{"compound": "NiPdO3", "space_group": "#148", "method": "r²SCAN+rVV10", "density [g/cm³]": 7.01, "energy above competing phases [meV/atom]": -3, "cohesive energy [eV/atom]": 4.43}
{"compound": "Mg2VO3", "space_group": "#12", "method": "r²SCAN", "density [g/cm³]": 4.28, "cohesive energy [eV/atom]": 5.48}
{"compound": "Ca2MnCoSi2", "space_group": "#129", "method": "r²SCAN", "density [g/cm³]": 3.56, "cohesive energy [eV/atom]": 4.07, "states at Fermi level [per eV per atom]": 0.375}
{"compound": "Rb2LiAlF6", "space_group": "#225", "method": "r²SCAN", "density [g/cm³]": 4.02, "cohesive energy [eV/atom]": 4.64}
{"compound": "MnAs2O6", "space_group": "#162", "method": "r²SCAN+rVV10", "density [g/cm³]": 5.38, "cohesive energy [eV/atom]": 4.56}
{"compound": "K2CoVO5", "space_group": "#4", "method": "r²SCAN+U", "density [g/cm³]": 2.75, "energy above competing phases [meV/atom]": 74}
{"compound": "NaLaVO4", "space_group": "#129", "method": "r²SCAN+U", "density [g/cm³]": 5.13}
{"compound": "CsCuWSe4", "space_group": "I-4", "method": "r²SCAN+rVV10", "density [g/cm³]": 5.75, "energy above competing phases [meV/atom]": -21, "cohesive energy [eV/atom]": 4.17}